Formula; Symmetry; System; Method; Remark; Result
InGaZnO4; P2/m; Sb_Ga, with its cations ordered, in its lowest form at each charge; DFT-HSE06; not checked against measurements; "CTL (+2/0) referenced to the valence band edge, cell volume changed hydrostatically by -1.5% 2.612 eV; CTL (+2/0) referenced to the valence band edge, cell volume changed hydrostatically by +1.5% 2.603 eV; (+2/0) charge transition level above the VBM at -2% biaxial strain in the (001) plane 2.738 eV; (+2/0) charge transition level above the VBM at +2% biaxial strain in the (001) plane 2.489 eV; Fermi level above EV at which the stable charge state changes between +2 and 0, at -1% strain under uniaxial stress along [100] 2.588 eV; Fermi level above EV at which the stable charge state changes between +2 and 0, at +1% strain under uniaxial stress along [100] 2.634 eV"
3C-SiC; -; H_i-H_i complex, in its lowest form at each charge; DFT-HSE06; "the pair may not be bound; not checked against measurements"; "CTL (+2/0) referenced to the valence band edge, cell volume changed hydrostatically by -1.5% 0.905 eV; CTL (+2/0) referenced to the valence band edge, cell volume changed hydrostatically by +1.5% 0.825 eV; ε(+2/0) − E_VBM at +2% (001) biaxial strain, lowest-energy orientation 0.642 eV; thermodynamic transition level (+2/0) relative to the valence band maximum, uniaxial stress along [110] giving -1% strain, energetically preferred orientation 0.816 eV; thermodynamic transition level (+2/0) relative to the valence band maximum, uniaxial stress along [110] giving +1% strain, energetically preferred orientation 0.804 eV"
C; Fd-3m; Be_C, in its lowest form at each charge; DFT-HSE06; the spin is unsure; "CTL (0/-1) referenced to the valence band edge, cell volume changed hydrostatically by -1.5% 1.049 eV; CTL (0/-1) referenced to the valence band edge, cell volume changed hydrostatically by +1.5% 1.062 eV; ε(0/-1) − E_VBM at -2% (001) biaxial strain, lowest-energy orientation 0.976 eV; ε(0/-1) − E_VBM at +2% (001) biaxial strain, lowest-energy orientation 0.871 eV; thermodynamic transition level (0/-1) relative to the valence band maximum, uniaxial stress along [110] giving -1% strain, energetically preferred orientation 0.997 eV; thermodynamic transition level (0/-1) relative to the valence band maximum, uniaxial stress along [110] giving +1% strain, energetically preferred orientation 1.028 eV"
wurtzite ZnO; -; C_O, in its lowest form at each charge; DFT-HSE06; not checked against measurements; "CTL (0/-1) referenced to the valence band edge, cell volume changed hydrostatically by -1.5% 2.222 eV; CTL (0/-1) referenced to the valence band edge, cell volume changed hydrostatically by +1.5% 2.228 eV; (0/-1) charge transition level above the VBM at +2% biaxial strain in the (001) plane 2.242 eV; thermodynamic transition level (0/-1) relative to the valence band maximum, uniaxial stress along [100] giving -1% strain, energetically preferred orientation 2.217 eV; thermodynamic transition level (0/-1) relative to the valence band maximum, uniaxial stress along [100] giving +1% strain, energetically preferred orientation 2.212 eV"
MgO; Fm-3m; B on Mg's site next to a vacancy of Mg, in its lowest form at each charge; DFT-HSE06; "the supercell may bias an open shell's anisotropy; not checked against measurements"; "CTL (0/-1) referenced to the valence band edge, cell volume changed hydrostatically by -1.5% 0.652 eV; CTL (0/-1) referenced to the valence band edge, cell volume changed hydrostatically by +1.5% 0.640 eV; ε(0/-1) − E_VBM at -2% (001) biaxial strain, lowest-energy orientation 0.551 eV; thermodynamic transition level (0/-1) relative to the valence band maximum, uniaxial stress along [110] giving -1% strain, energetically preferred orientation 0.606 eV; thermodynamic transition level (0/-1) relative to the valence band maximum, uniaxial stress along [110] giving +1% strain, energetically preferred orientation 0.593 eV"
c-Si; -; Zn_Si, in its lowest form at each charge; DFT-HSE06; the spin is unsure; "CTL (0/-1) referenced to the valence band edge, cell volume changed hydrostatically by -1.5% 0.308 eV; CTL (0/-1) referenced to the valence band edge, cell volume changed hydrostatically by +1.5% 0.322 eV; ε(0/-1) − E_VBM at -2% (001) biaxial strain, lowest-energy orientation 0.280 eV; ε(0/-1) − E_VBM at +2% (001) biaxial strain, lowest-energy orientation 0.158 eV; thermodynamic transition level (0/-1) relative to the valence band maximum, uniaxial stress along [110] giving -1% strain, energetically preferred orientation 0.220 eV; thermodynamic transition level (0/-1) relative to the valence band maximum, uniaxial stress along [110] giving +1% strain, energetically preferred orientation 0.304 eV"
wurtzite AlN; -; Va_Al-Zr_Al complex, in its lowest form at each charge; DFT-HSE06; not checked against measurements; "CTL (-1/-2) referenced to the valence band edge, cell volume changed hydrostatically by -1.5% 2.463 eV; CTL (-1/-2) referenced to the valence band edge, cell volume changed hydrostatically by +1.5% 2.442 eV; (-1/-2) charge transition level above the VBM at -2% biaxial strain in the (001) plane 2.761 eV; (-1/-2) charge transition level above the VBM at +2% biaxial strain in the (001) plane 2.156 eV; thermodynamic transition level (-1/-2) relative to the valence band maximum, uniaxial stress along [100] giving -1% strain, energetically preferred orientation 2.511 eV; thermodynamic transition level (-1/-2) relative to the valence band maximum, uniaxial stress along [100] giving +1% strain, energetically preferred orientation 2.384 eV"
monoclinic HfO2; P21/c; Ca_Hf, in its lowest form at each charge; DFT-HSE06; "a doubtful state; not checked against measurements"; "CTL (0/-2) referenced to the valence band edge, cell volume changed hydrostatically by -1.5% 1.262 eV; CTL (0/-2) referenced to the valence band edge, cell volume changed hydrostatically by +1.5% 1.203 eV; (0/-2) charge transition level above the VBM at -2% biaxial strain in the (001) plane 1.332 eV; (0/-2) charge transition level above the VBM at +2% biaxial strain in the (001) plane 1.183 eV; Fermi level above EV at which the stable charge state changes between 0 and -2, at -1% strain under uniaxial stress along [100] 1.265 eV; Fermi level above EV at which the stable charge state changes between 0 and -2, at +1% strain under uniaxial stress along [100] 1.195 eV"
β-Ga2O3; C2/m; Li on Ga's site next to N on O's site, in its lowest form at each charge; DFT-HSE06; "the supercell may bias an open shell's anisotropy; its two charges lie on unlike sites or axes; not checked against measurements"; "CTL (+2/+1) referenced to the valence band edge, cell volume changed hydrostatically by -1.5% 2.072 eV; CTL (+2/+1) referenced to the valence band edge, cell volume changed hydrostatically by +1.5% 2.009 eV; (+2/+1) charge transition level above the VBM at -2% biaxial strain in the (001) plane 1.904 eV; (+2/+1) charge transition level above the VBM at +2% biaxial strain in the (001) plane 2.057 eV; Fermi level above EV at which the stable charge state changes between +2 and +1, at -1% strain under uniaxial stress along [100] 2.009 eV; Fermi level above EV at which the stable charge state changes between +2 and +1, at +1% strain under uniaxial stress along [100] 2.072 eV"
zinc-blende ZnS; F-43m; P on S's site, in its lowest form at each charge; DFT-HSE06; not checked against measurements; "CTL (0/-1) referenced to the valence band edge, cell volume changed hydrostatically by -1.5% 0.838 eV; CTL (0/-1) referenced to the valence band edge, cell volume changed hydrostatically by +1.5% 0.854 eV; ε(0/-1) − E_VBM at -2% (001) biaxial strain, lowest-energy orientation 0.834 eV; ε(0/-1) − E_VBM at +2% (001) biaxial strain, lowest-energy orientation 0.811 eV; thermodynamic transition level (0/-1) relative to the valence band maximum, uniaxial stress along [110] giving -1% strain, energetically preferred orientation 0.831 eV; thermodynamic transition level (0/-1) relative to the valence band maximum, uniaxial stress along [110] giving +1% strain, energetically preferred orientation 0.836 eV"
wurtzite GaN; P63mc; B_Ga-B_Ga complex, in its lowest form at each charge; DFT-HSE06; "the pair may not be bound; its two charges lie on unlike sites or axes; not checked against measurements"; "CTL (+1/0) referenced to the valence band edge, cell volume changed hydrostatically by -1.5% 0.802 eV; CTL (+1/0) referenced to the valence band edge, cell volume changed hydrostatically by +1.5% 1.074 eV; (+1/0) charge transition level above the VBM at -2% biaxial strain in the (001) plane 0.473 eV; (+1/0) charge transition level above the VBM at +2% biaxial strain in the (001) plane 1.264 eV; thermodynamic transition level (+1/0) relative to the valence band maximum, uniaxial stress along [100] giving -1% strain, energetically preferred orientation 0.894 eV; thermodynamic transition level (+1/0) relative to the valence band maximum, uniaxial stress along [100] giving +1% strain, energetically preferred orientation 1.048 eV"
alpha-quartz SiO2; -; F_i-C_O complex, in its lowest form at each charge; DFT-HSE06; "the supercell may bias an open shell's anisotropy; not checked against measurements"; "CTL (0/-1) referenced to the valence band edge, cell volume changed hydrostatically by -1.5% 5.578 eV; CTL (0/-1) referenced to the valence band edge, cell volume changed hydrostatically by +1.5% 5.569 eV; (0/-1) charge transition level above the VBM at -2% biaxial strain in the (001) plane 5.606 eV; (0/-1) charge transition level above the VBM at +2% biaxial strain in the (001) plane 5.533 eV; thermodynamic transition level (0/-1) relative to the valence band maximum, uniaxial stress along [100] giving -1% strain, energetically preferred orientation 5.581 eV; thermodynamic transition level (0/-1) relative to the valence band maximum, uniaxial stress along [100] giving +1% strain, energetically preferred orientation 5.557 eV"
monoclinic ZrO2; -; S_O, in its lowest form at each charge; DFT-HSE06; not checked against measurements; "CTL (+2/0) referenced to the valence band edge, cell volume changed hydrostatically by -1.5% 2.134 eV; CTL (+2/0) referenced to the valence band edge, cell volume changed hydrostatically by +1.5% 2.204 eV; (+2/0) charge transition level above the VBM at -2% biaxial strain in the (001) plane 2.330 eV; (+2/0) charge transition level above the VBM at +2% biaxial strain in the (001) plane 2.092 eV; Fermi level above EV at which the stable charge state changes between +2 and 0, at -1% strain under uniaxial stress along [100] 2.166 eV; Fermi level above EV at which the stable charge state changes between +2 and 0, at +1% strain under uniaxial stress along [100] 2.169 eV"
sapphire (Al2O3); -; O_i-H_i complex, in its lowest form at each charge; DFT-HSE06; not checked against measurements; "CTL (+1/-1) referenced to the valence band edge, cell volume changed hydrostatically by -1.5% 3.559 eV; CTL (+1/-1) referenced to the valence band edge, cell volume changed hydrostatically by +1.5% 3.521 eV; (+1/-1) charge transition level above the VBM at -2% biaxial strain in the (001) plane 3.435 eV; (+1/-1) charge transition level above the VBM at +2% biaxial strain in the (001) plane 3.422 eV; thermodynamic transition level (+1/-1) relative to the valence band maximum, uniaxial stress along [100] giving -1% strain, energetically preferred orientation 3.532 eV; thermodynamic transition level (+1/-1) relative to the valence band maximum, uniaxial stress along [100] giving +1% strain, energetically preferred orientation 3.504 eV"
beta-Si3N4; P63/m; Re on Si's site, in its lowest form at each charge; DFT-HSE06; "the supercell may bias an open shell's anisotropy; not checked against measurements"; "CTL (+1/0) referenced to the valence band edge, cell volume changed hydrostatically by -1.5% 2.183 eV; CTL (+1/0) referenced to the valence band edge, cell volume changed hydrostatically by +1.5% 2.150 eV; (+1/0) charge transition level above the VBM at -2% biaxial strain in the (001) plane 2.165 eV; (+1/0) charge transition level above the VBM at +2% biaxial strain in the (001) plane 2.201 eV; thermodynamic transition level (+1/0) relative to the valence band maximum, uniaxial stress along [100] giving -1% strain, energetically preferred orientation 2.163 eV; thermodynamic transition level (+1/0) relative to the valence band maximum, uniaxial stress along [100] giving +1% strain, energetically preferred orientation 2.168 eV"
BN; F-43m; Va_B-C_B complex, in its lowest form at each charge; DFT-HSE06; not checked against measurements; "CTL (-1/-2) referenced to the valence band edge, cell volume changed hydrostatically by -1.5% 2.991 eV; CTL (-1/-2) referenced to the valence band edge, cell volume changed hydrostatically by +1.5% 2.915 eV; ε(-1/-2) − E_VBM at -2% (001) biaxial strain, lowest-energy orientation 2.982 eV; ε(-1/-2) − E_VBM at +2% (001) biaxial strain, lowest-energy orientation 2.735 eV; thermodynamic transition level (-1/-2) relative to the valence band maximum, uniaxial stress along [110] giving -1% strain, energetically preferred orientation 2.967 eV; thermodynamic transition level (-1/-2) relative to the valence band maximum, uniaxial stress along [110] giving +1% strain, energetically preferred orientation 2.891 eV"
anatase (TiO2); -; N_O-N_O complex, in its lowest form at each charge; DFT-HSE06; "its two charges lie on unlike sites or axes; not checked against measurements"; "CTL (+4/+2) referenced to the valence band edge, cell volume changed hydrostatically by -1.5% 2.439 eV; (+4/+2) charge transition level above the VBM at -2% biaxial strain in the (001) plane 2.419 eV; thermodynamic transition level (+4/+2) relative to the valence band maximum, uniaxial stress along [100] giving -1% strain, energetically preferred orientation 2.443 eV"
tetragonal GeO2; -; Va_O-As_Ge complex, in its lowest form at each charge; DFT-HSE06; "its two charges lie on unlike sites or axes; not checked against measurements"; "CTL (+1/-1) referenced to the valence band edge, cell volume changed hydrostatically by -1.5% 3.682 eV; CTL (+1/-1) referenced to the valence band edge, cell volume changed hydrostatically by +1.5% 3.621 eV; (+1/-1) charge transition level above the VBM at -2% biaxial strain in the (001) plane 3.705 eV; (+1/-1) charge transition level above the VBM at +2% biaxial strain in the (001) plane 3.651 eV; Fermi level above EV at which the stable charge state changes between +1 and -1, at -1% strain under uniaxial stress along [100] 3.659 eV; Fermi level above EV at which the stable charge state changes between +1 and -1, at +1% strain under uniaxial stress along [100] 3.651 eV"
A-La2O3; -; Mn_La, in its lowest form at each charge; DFT-HSE06; "the supercell may bias an open shell's anisotropy; not checked against measurements"; "CTL (0/-1) referenced to the valence band edge, cell volume changed hydrostatically by -1.5% 2.305 eV; CTL (0/-1) referenced to the valence band edge, cell volume changed hydrostatically by +1.5% 2.251 eV; (0/-1) charge transition level above the VBM at -2% biaxial strain in the (001) plane 2.078 eV; (0/-1) charge transition level above the VBM at +2% biaxial strain in the (001) plane 2.411 eV; thermodynamic transition level (0/-1) relative to the valence band maximum, uniaxial stress along [100] giving -1% strain, energetically preferred orientation 2.249 eV; thermodynamic transition level (0/-1) relative to the valence band maximum, uniaxial stress along [100] giving +1% strain, energetically preferred orientation 2.317 eV"
HfZrO4; Pc; Ge_Hf, an ordered alloy, in its lowest form at each charge; DFT-HSE06; "the supercell may bias an open shell's anisotropy; not checked against measurements"; "CTL (+1/0) referenced to the valence band edge, cell volume changed hydrostatically by -1.5% 0.642 eV; CTL (+1/0) referenced to the valence band edge, cell volume changed hydrostatically by +1.5% 0.695 eV; (+1/0) charge transition level above the VBM at -2% biaxial strain in the (001) plane 0.659 eV; (+1/0) charge transition level above the VBM at +2% biaxial strain in the (001) plane 0.651 eV; Fermi level above EV at which the stable charge state changes between +1 and 0, at -1% strain under uniaxial stress along [100] 0.679 eV; Fermi level above EV at which the stable charge state changes between +1 and 0, at +1% strain under uniaxial stress along [100] 0.656 eV"
hafnon (HfSiO4); -; Va_O-Va_Hf complex, in its lowest form at each charge; DFT-HSE06; not checked against measurements; "CTL (0/-2) referenced to the valence band edge, cell volume changed hydrostatically by -1.5% 1.769 eV; CTL (0/-2) referenced to the valence band edge, cell volume changed hydrostatically by +1.5% 1.689 eV; (0/-2) charge transition level above the VBM at -2% biaxial strain in the (001) plane 1.793 eV; (0/-2) charge transition level above the VBM at +2% biaxial strain in the (001) plane 1.683 eV; thermodynamic transition level (0/-2) relative to the valence band maximum, uniaxial stress along [100] giving -1% strain, energetically preferred orientation 1.777 eV; thermodynamic transition level (0/-2) relative to the valence band maximum, uniaxial stress along [100] giving +1% strain, energetically preferred orientation 1.751 eV"
bixbyite In2O3; Ia-3; O_i, in its lowest form at each charge; DFT-HSE06; "the supercell may bias an open shell's anisotropy; not checked against measurements"; "CTL (+2/+1) referenced to the valence band edge, cell volume changed hydrostatically by -1.5% 0.632 eV; CTL (+2/+1) referenced to the valence band edge, cell volume changed hydrostatically by +1.5% 0.687 eV; ε(+2/+1) − E_VBM at -2% (001) biaxial strain, lowest-energy orientation 0.664 eV; ε(+2/+1) − E_VBM at +2% (001) biaxial strain, lowest-energy orientation 0.780 eV; thermodynamic transition level (+2/+1) relative to the valence band maximum, uniaxial stress along [110] giving -1% strain, energetically preferred orientation 0.670 eV; thermodynamic transition level (+2/+1) relative to the valence band maximum, uniaxial stress along [110] giving +1% strain, energetically preferred orientation 0.662 eV"
Cu2O; Pn-3m; interstitial H next to interstitial H, in its lowest form at each charge; DFT-HSE06; "the supercell may bias an open shell's anisotropy; not checked against measurements"; "CTL (+1/0) referenced to the valence band edge, cell volume changed hydrostatically by -1.5% 0.263 eV; CTL (+1/0) referenced to the valence band edge, cell volume changed hydrostatically by +1.5% 0.280 eV; ε(+1/0) − E_VBM at -2% (001) biaxial strain, lowest-energy orientation 0.164 eV; ε(+1/0) − E_VBM at +2% (001) biaxial strain, lowest-energy orientation 0.148 eV; thermodynamic transition level (+1/0) relative to the valence band maximum, uniaxial stress along [110] giving -1% strain, energetically preferred orientation 0.245 eV; thermodynamic transition level (+1/0) relative to the valence band maximum, uniaxial stress along [110] giving +1% strain, energetically preferred orientation 0.241 eV"
ZrSiO4; I41/amd; vacancy of Si, in its lowest form at each charge; DFT-HSE06; "a doubtful state; the supercell may bias an open shell's anisotropy; not checked against measurements"; "CTL (-1/-4) referenced to the valence band edge, cell volume changed hydrostatically by -1.5% 3.043 eV; CTL (-1/-4) referenced to the valence band edge, cell volume changed hydrostatically by +1.5% 2.897 eV; (-1/-4) charge transition level above the VBM at -2% biaxial strain in the (001) plane 3.018 eV; (-1/-4) charge transition level above the VBM at +2% biaxial strain in the (001) plane 2.915 eV; thermodynamic transition level (-1/-4) relative to the valence band maximum, uniaxial stress along [100] giving -1% strain, energetically preferred orientation 2.983 eV; thermodynamic transition level (-1/-4) relative to the valence band maximum, uniaxial stress along [100] giving +1% strain, energetically preferred orientation 2.961 eV"